Calculated properties

1. KMo2O2Cl7 (C2/c): r2SCAN+U+rVV10 field gradient Vzz (K) -0.87 ×10²¹ V/m², field gradient's asymmetry (K) 0.58, quadrupole coupling size (K) 1.27 MHz, highest NQR line (K) 0.670 MHz, field gradient Vzz (Mo) 11.7 ×10²¹ V/m², field gradient's asymmetry (Mo) 0.51
2. CsNaBa2I6 (R3): r2SCAN+rVV10 quadrupole coupling size (Na) 0.091 MHz, highest NQR line (Na) 0.045 MHz
3. Zr2Fe2In (Cmmm): r2SCAN elastic constant (C44) 69.6 GPa, elastic constant (C55) 63.9 GPa, elastic constant (C66) 79.6 GPa
4. In4Sn3Bi2 (C2/m): r2SCAN+rVV10 nearest neighbours (In–Sn) 2.97 Å, nearest neighbours (In–In) 3.01 Å, nearest neighbours (Sn–Bi) 3.13 Å
5. Ba2CaFeV2F14 (C2/c): r2SCAN+U mean Bader basin volume (Ba) 23.5 Å³, mean Bader basin volume (Ca) 11.4 Å³, mean Bader basin volume (Fe) 9.7 Å³, mean Bader basin volume (V) 7.7 Å³, mean Bader basin volume (F) 13.7 Å³
6. MoSi2-type Au2Al: r2SCAN width of hyperbolic range 0.00 eV, mean interband ε2 from 800 to 2500 nm 16
7. CaNi4In6 (I-42m): r2SCAN interband ε2 (3 eV) 18, interband ε2 (5 eV) 6.8
8. Ti3Nb2Rh2 (I4/mmm): r2SCAN electrons per atom (filled shells, Ti 3d) 2.8, band centre from the Fermi level (filled shells, Ti 3d) -2.07 eV, electrons per atom (filled shells, Nb 4d) 4.4, band centre from the Fermi level (filled shells, Nb 4d) -1.73 eV, electrons per atom (filled shells, Rh 4d) 8.3, band centre from the Fermi level (filled shells, Rh 4d) -3.35 eV